Computed values

Crystal & System & Method & Remark & Result \\
\hline
gas-phase dissociative ionization e⁻ + Se(tBu)Cl → SeCl + tBu⁺ + 2 e⁻ & - & PBE0-D3(BJ)//ωB97X-D3(BJ) & not checked against measurements & thermochemical reaction threshold ΔE(0 K) 9.16 eV \\
substitutional lanthanum on the zirconium site in an orthorhombic Hf$_{0.5}$Zr$_{0.5}$O$_2$ capacitor with TiN(111) top and bottom electrodes & interface 1, 2.5 Å from the electrode's outermost plane, site with 6 O neighbours, 6.3×10¹³ per cm² & r2SCAN meta-GGA & one site in one model; far spins add noise; not checked against measurements & formation energy E$_{form}$ at the metal electrode's Fermi level (chemical potentials from dhcp La and hcp Zr) -0.83 eV \\
amorphous In-Ga-Zn oxide (In:Ga:Zn = 2:3:1) & Ga atom (bonded to 5 O; 4.00 Å from the defect) at an O vacancy (charge +2; the missing O was bonded to 1 In and 2 Ga; nearest metals Ga at 2.2 Å, In at 2.3 Å, Ga at 2.4 Å, Ga at 3.4 Å and Zn at 3.5 Å) & LAK on r2SCAN geometries & such values missed their lab check; a learned potential made the glass & C_Q(⁷¹Ga) 24.7 MHz \\
a-In$_2$O$_3$ & In atom (bonded to 5 O at 2.07 to 2.32 Å) (the lower in coupling of 2 such), defect-free quenched configuration #2 & LAK on r2SCAN geometries & such values missed their lab check, which had only other elements; a learned potential made the glass & ¹¹⁵In C_Q -221 MHz \\
W(C$_2$H$_5$)F$_4$/W(110) adsorption system & - & rev-vdW-DF2 & some starts fell apart, so it may be short-lived & nearest-neighbor distance from adsorbate W to surface W 2.67 Å; shortest interfacial C–W bond, adsorbate C to surface W 2.43 Å; shortest interfacial H–W bond, adsorbate H to surface W 1.95 Å; shortest interfacial F–W bond, adsorbate F to surface W 2.09 Å; d(W–C) in the adsorbate 2.16 Å; d(C–H) in the adsorbate 1.18 Å \\
SiCl$_3$F* dissociation to SiCl$_3$* + F* on Si-terminated IrSi(011) (cell axes ordered b < a < c) & - & optB88-vdW//rev-vdW-DF2 & not checked against measurements & ΔE$_{rxn}$ (species adsorbed separately) -1.36 eV \\
unsupported (101) nanosheet comprising 8 cationic layers of orthorhombic Pca21-HfO$_2$ & polarization along c, per 36 Å² cell: 4 H$_2$O on each side, 1 H⁺ removed from the positive side and added to the negative side & r2SCAN+rVV10 & not checked against measurements & average M–OH distance for OH bridging 3 metal centers on the P+ side 2.25 Å; mean q$_{Bader}$ of OH bound to 3 cations (P+ surface) -0.68 e; mean Bader charge of H2O bound to no cations (at the polarization's positive face) 0.01 e \\
aqueous oxidation of the Si-Si bond of SiH(OH)-SiH2 in the ring SiH(OH)(SiH2)4 (a cluster model of amorphous silicon) by H2O2 & 1 M etchant, +3 explicit H2O, multi-step oxidation & ωB97M-V/SMD//B3LYP-D4 & this method missed its lab check & ΔG(separated reactants → reactant complex) at 25 °C 23.1 kJ mol⁻¹; free energy of TS1 with respect to the isolated reactants at 25 °C (Si–O formation with 3 H transfers) 74.9 kJ mol⁻¹; G(adduct intermediate) − G(separated reactants) at 25 °C 67.9 kJ mol⁻¹; ΔG(25 °C) for separated reactants → TS2 (Si–Si and O–O cleavage with Si–O formation and H transfer) 87.1 kJ mol⁻¹; Gibbs free energy of the product complex relative to the separated reactants at 25 °C -510.4 kJ mol⁻¹ \\
a-InGaZnO$_4$ & O atom (neighbours Ga at 1.95 Å (which has 5 O), Zn at 2.06 Å (4 O), In at 2.12 Å (5 O), In at 2.29 Å (5 O); 1.58 Å from the defect) at an O vacancy (charge +2; the missing O was bonded to 1 In, 1 Ga and 2 Zn; nearest metals Ga at 2.0 Å, Zn at 2.1 Å, Zn at 2.2 Å, In at 2.4 Å and Ga at 3.5 Å) & r2SCAN ΔSCF & not checked against measurements; a learned potential made the glass; without the cell's charged background, about 0.2 eV higher per unit of positive charge & O 1s core-level shift (CLS) from the mean O binding energy in the pristine film 0.55 eV \\
perovskite BaTiO3 with 1 Y for Ti and 1 F for O in 8 formula units & lowest arrangement found, stress-free, space group P1, pseudocubic axes a ≤ b ≤ c & DFT (PBEsol) & the same calculation in r2SCAN+rVV10 missed its lab check; the cell is polar, so this may be a frozen ferroelectric's response & soft-mode frequency ω$_s$ in the a direction 143 cm⁻¹; soft-mode frequency ω$_s$ in the b direction 146 cm⁻¹; c-axis soft-mode frequency 138 cm⁻¹; fraction of the a-axis ionic permittivity due to the soft mode 0.24; soft-mode dielectric strength normalised to the sum over all polar phonons (E ∥ b) 0.27; relative contribution of the soft mode to the lattice dielectric constant along c 0.21 \\
reaction Al(C2H5)2(Cp)* → Al(C2H5)(Cp)* + C2H5* on Al/Ir-terminated IrAl(110) & - & harmonic transition-state theory on optB88-vdW//rev-vdW-DF2 & the same calculation in rev-vdW-DF2 missed its lab check on barriers & log10 of the forward rate constant in s⁻¹ at 200 °C 8.2; log10 of the forward rate constant in s⁻¹ at 300 °C 9.2; log10 of the forward rate constant in s⁻¹ at 400 °C 9.8; base-10 logarithm of the per-site reverse rate constant in s⁻¹ at 300 °C and unit coverages 5.2; log10 of the reaction probability per incident gas molecule at 300 °C 0.0 \\
clean Mo(110) surface & C atom (bonded to 2 C, and to 3 Mo of the surface; one of 2 alike) of intact adsorbed 3-hexyne, surface concentration Γ = 0.89 nm⁻² & r2SCAN ΔSCF on r2SCAN+rVV10 geometries & its lab check passed, but had no case like this & C 1s binding energy (referenced to the Fermi level, calibrated to one measured line) 283.84 eV \\
AlN(10$\bar{1}$0) surface with every top-layer Al capped by one NH$_2$ and every top-layer N capped by one H & reaction N-H* + AlMe3 → N-AlMe2* + CH4 (first ligand exchange), 0.93 nm² surface cell & r2SCAN+rVV10 & other bonds change too & Al-N internuclear distance across the new bond in the optimized product structure 1.79 Å \\
clean RuAl(110) surface & surface Ru atom (bonded to 6 Al and 4 Ru, and to C and Si of the adsorbate; 0.3 Å above the adsorbate-free surface's top heavy atom) beside reacted SiMe3F (split into C2H6FSi (on Ru) and CH3 (on Ru)), surface concentration Γ = 1.00 nm⁻² & r2SCAN+rVV10 & other products may be lower & shortest Ru–Al bond 2.59 Å; d$_{max}$(Ru–Al) 2.83 Å; minimum Ru–Ru bond length 2.85 Å; d$_{max}$(Ru–Ru) 3.20 Å; r(Ru_surf–C_ads) 2.22 Å; r(Ru_surf–Si_ads) 2.42 Å \\
reaction cyclo[CCCHCHCHCH]* → CHCHCHCCCH* on Si-terminated hexagonal MoSi2(10-11) & - & optB88-vdW//rev-vdW-DF2 & the same calculation in rev-vdW-DF2 missed its lab check & forward activation barrier from the adsorbed reactant 1.92 eV \\
the gas-phase reaction TeCl(hmds) → TeCl + hmds & hmds: bis(trimethylsilyl)amido & CCSD(T)//PBE0-D3(BJ) & not checked against measurements; spin-orbit coupling is treated only roughly & BDE at 298 K 264.3 kJ mol⁻¹ \\